Simulation summary

Task: estimate the scalar-relativistic r2SCAN result for the C + Rb system (two neutral atoms in free space) (lowest-energy electronic state found).
Answer: HOMO level at 0.9 Å separation -3.93 eV, HOMO level at 1 Å separation -3.90 eV, HOMO level at 1.1 Å separation -3.87 eV, HOMO level at 1.2 Å separation -3.77 eV, HOMO level at 1.3 Å separation -3.60 eV and HOMO level at 1.4 Å separation -3.40 eV

Q: What does scalar-relativistic r2SCAN give for the Ar + Au system (two neutral atoms in free space) (lowest-energy electronic state found)?
A: The HOMO level at 0.7 Å separation is -2.98 eV, the HOMO level at 0.8 Å separation is -3.41 eV, the HOMO level at 0.9 Å separation is -3.51 eV, the HOMO level at 1 Å separation is -3.59 eV, the HOMO level at 1.1 Å separation is -3.65 eV and the HOMO level at 1.2 Å separation is -3.70 eV.

Q: What does scalar-relativistic r2SCAN give for the Rh + Bi system (two neutral atoms in free space) (lowest-energy electronic state found)?
A: The HOMO level at 1.5 Å separation is -4.09 eV, the HOMO level at 1.6 Å separation is -4.33 eV, the HOMO level at 1.8 Å separation is -4.53 eV, the HOMO level at 2 Å separation is -4.52 eV, the HOMO level at 2.2 Å separation is -4.47 eV and the HOMO level at 2.4 Å separation is -4.66 eV.

Q: What does scalar-relativistic r2SCAN give for an isolated pair of neutral N and La atoms (lowest electronic state found)?
A: The HOMO level at 0.2 Å separation is -1.97 eV, the HOMO level at 0.25 Å separation is -3.12 eV, the HOMO level at 0.3 Å separation is -3.42 eV, the HOMO level at 0.35 Å separation is -1.06 eV, the HOMO level at 0.4 Å separation is -2.58 eV and the HOMO level at 0.45 Å separation is -2.56 eV.

Task: estimate the scalar-relativistic r2SCAN result for the C + Ba system (two neutral atoms in free space) (lowest-energy electronic state found).
Answer: HOMO level at 1 Å separation -5.08 eV, HOMO level at 1.1 Å separation -5.13 eV, HOMO level at 1.2 Å separation -5.03 eV, HOMO level at 1.3 Å separation -4.76 eV, HOMO level at 1.4 Å separation -4.43 eV and HOMO level at 1.5 Å separation -4.11 eV

Task: estimate the scalar-relativistic r2SCAN result for the S + Mo system (two neutral atoms in free space) (lowest-energy electronic state found).
Answer: HOMO level at 0.5 Å separation -3.93 eV, HOMO level at 0.6 Å separation -4.27 eV, HOMO level at 0.7 Å separation -4.17 eV, HOMO level at 0.8 Å separation -4.14 eV, HOMO level at 0.9 Å separation -3.99 eV and HOMO level at 1 Å separation -3.93 eV

Task: estimate the scalar-relativistic r2SCAN result for an isolated pair of neutral Li and Te atoms (lowest electronic state found).
Answer: HOMO level at 0.1 Å separation -2.22 eV, HOMO level at 0.125 Å separation -2.23 eV, HOMO level at 0.15 Å separation -2.01 eV, HOMO level at 0.2 Å separation -4.03 eV, HOMO level at 0.25 Å separation -5.21 eV and HOMO level at 0.3 Å separation -4.74 eV

Q: What does scalar-relativistic r2SCAN give for an isolated pair of neutral Pd and Ta atoms (lowest electronic state found)?
A: The HOMO level at 1.5 Å separation is -3.72 eV, the HOMO level at 1.6 Å separation is -3.76 eV, the HOMO level at 1.8 Å separation is -3.84 eV, the HOMO level at 2 Å separation is -3.86 eV and the HOMO level at 2.2 Å separation is -3.84 eV.

Q: What does scalar-relativistic r2SCAN give for an isolated pair of neutral Cd and Ir atoms (lowest electronic state found)?
A: The HOMO level at 1.5 Å separation is -4.81 eV, the HOMO level at 1.6 Å separation is -4.80 eV, the HOMO level at 1.8 Å separation is -4.28 eV, the HOMO level at 2 Å separation is -4.15 eV, the HOMO level at 2.2 Å separation is -4.67 eV and the HOMO level at 2.4 Å separation is -4.84 eV.

Q: What does scalar-relativistic r2SCAN give for the Tc + Os system (two neutral atoms in free space) (lowest-energy electronic state found)?
A: The HOMO level at 0.8 Å separation is -3.63 eV, the HOMO level at 0.9 Å separation is -3.74 eV, the HOMO level at 1 Å separation is -4.26 eV, the HOMO level at 1.1 Å separation is -4.02 eV, the HOMO level at 1.2 Å separation is -3.76 eV and the HOMO level at 1.3 Å separation is -3.80 eV.

Task: estimate the scalar-relativistic r2SCAN result for the Sr + Re system (two neutral atoms in free space) (lowest-energy electronic state found).
Answer: HOMO level at 0.35 Å separation -3.54 eV, HOMO level at 0.4 Å separation -3.75 eV, HOMO level at 0.45 Å separation -4.60 eV, HOMO level at 0.5 Å separation -4.54 eV, HOMO level at 0.6 Å separation -3.89 eV and HOMO level at 0.7 Å separation -3.86 eV

Task: estimate the scalar-relativistic r2SCAN result for an isolated pair of neutral Mn and Sr atoms (lowest electronic state found).
Answer: HOMO level at 2 Å separation -3.16 eV, HOMO level at 2.2 Å separation -2.79 eV, HOMO level at 2.4 Å separation -2.50 eV, HOMO level at 2.6 Å separation -3.20 eV, HOMO level at 2.8 Å separation -2.99 eV and HOMO level at 3 Å separation -2.73 eV

Q: What does scalar-relativistic r2SCAN give for the Cr + Pt system (two neutral atoms in free space) (lowest-energy electronic state found)?
A: The HOMO level at 1.3 Å separation is -2.86 eV, the HOMO level at 1.4 Å separation is -2.98 eV, the HOMO level at 1.5 Å separation is -3.60 eV, the HOMO level at 1.6 Å separation is -3.93 eV, the HOMO level at 1.8 Å separation is -4.25 eV and the HOMO level at 2 Å separation is -4.40 eV.

Q: What does scalar-relativistic r2SCAN give for an isolated pair of neutral B and Sn atoms (lowest electronic state found)?
A: The HOMO level at 1.5 Å separation is -5.65 eV, the HOMO level at 1.6 Å separation is -5.41 eV, the HOMO level at 1.8 Å separation is -5.15 eV and the HOMO level at 2 Å separation is -5.34 eV.

Q: What does scalar-relativistic r2SCAN give for the Mn + Pd system (two neutral atoms in free space) (lowest-energy electronic state found)?
A: The HOMO level at 0.25 Å separation is -1.78 eV, the HOMO level at 0.3 Å separation is -2.97 eV, the HOMO level at 0.35 Å separation is -4.21 eV, the HOMO level at 0.4 Å separation is -5.01 eV, the HOMO level at 0.45 Å separation is -4.94 eV and the HOMO level at 0.5 Å separation is -4.58 eV.

Q: What does scalar-relativistic r2SCAN give for the Na + Hf system (two neutral atoms in free space) (lowest-energy electronic state found)?
A: The HOMO level at 0.25 Å separation is -3.71 eV, the HOMO level at 0.3 Å separation is -3.07 eV, the HOMO level at 0.35 Å separation is -2.94 eV, the HOMO level at 0.4 Å separation is -2.87 eV, the HOMO level at 0.45 Å separation is -2.83 eV and the HOMO level at 0.5 Å separation is -2.81 eV.

Task: estimate the scalar-relativistic r2SCAN result for the Cr + Xe system (two neutral atoms in free space) (lowest-energy electronic state found).
Answer: HOMO level at 0.7 Å separation -3.66 eV, HOMO level at 0.8 Å separation -4.99 eV, HOMO level at 0.9 Å separation -5.13 eV, HOMO level at 1 Å separation -4.49 eV, HOMO level at 1.1 Å separation -4.10 eV and HOMO level at 1.2 Å separation -4.37 eV

Q: What does scalar-relativistic r2SCAN give for the K + W system (two neutral atoms in free space) (lowest-energy electronic state found)?
A: The HOMO level at 0.7 Å separation is -5.67 eV, the HOMO level at 0.8 Å separation is -4.96 eV, the HOMO level at 0.9 Å separation is -4.87 eV, the HOMO level at 1 Å separation is -4.67 eV, the HOMO level at 1.1 Å separation is -4.36 eV and the HOMO level at 1.2 Å separation is -4.40 eV.

Q: What does scalar-relativistic r2SCAN give for an isolated pair of neutral N and Cs atoms (lowest electronic state found)?
A: The HOMO level at 1.1 Å separation is -5.53 eV, the HOMO level at 1.2 Å separation is -5.40 eV, the HOMO level at 1.3 Å separation is -5.24 eV, the HOMO level at 1.4 Å separation is -5.04 eV, the HOMO level at 1.5 Å separation is -4.84 eV and the HOMO level at 1.6 Å separation is -4.63 eV.

Task: estimate the scalar-relativistic r2SCAN result for an isolated pair of neutral Mn and Mo atoms (lowest electronic state found).
Answer: HOMO level at 2 Å separation -2.93 eV and HOMO level at 2.2 Å separation -3.57 eV

Task: estimate the scalar-relativistic r2SCAN result for an isolated pair of neutral Se and Br atoms (lowest electronic state found).
Answer: HOMO level at 0.7 Å separation -2.71 eV, HOMO level at 0.8 Å separation -2.78 eV, HOMO level at 0.9 Å separation -2.89 eV, HOMO level at 1 Å separation -3.02 eV, HOMO level at 1.1 Å separation -3.16 eV and HOMO level at 1.2 Å separation -3.33 eV

Q: What does scalar-relativistic r2SCAN give for the Ge + Cs system (two neutral atoms in free space) (lowest-energy electronic state found)?
A: The HOMO level at 1.3 Å separation is -3.23 eV, the HOMO level at 1.4 Å separation is -3.23 eV, the HOMO level at 1.5 Å separation is -3.21 eV, the HOMO level at 1.6 Å separation is -3.16 eV, the HOMO level at 1.8 Å separation is -3.04 eV and the HOMO level at 2 Å separation is -2.90 eV.

Q: What does scalar-relativistic r2SCAN give for the In + Te system (two neutral atoms in free space) (lowest-energy electronic state found)?
A: The HOMO level at 0.35 Å separation is -6.28 eV, the HOMO level at 0.4 Å separation is -6.40 eV, the HOMO level at 0.45 Å separation is -5.92 eV, the HOMO level at 0.5 Å separation is -4.08 eV, the HOMO level at 0.6 Å separation is -4.37 eV and the HOMO level at 0.7 Å separation is -3.06 eV.

Task: estimate the scalar-relativistic r2SCAN result for a neutral Te atom interacting with a second neutral Te atom in vacuum (lowest-energy electronic state found).
Answer: HOMO level at 1.4 Å separation -3.87 eV, HOMO level at 1.5 Å separation -4.01 eV, HOMO level at 1.6 Å separation -4.15 eV, HOMO level at 1.8 Å separation -4.44 eV, HOMO level at 2 Å separation -4.77 eV and HOMO level at 2.2 Å separation -5.11 eV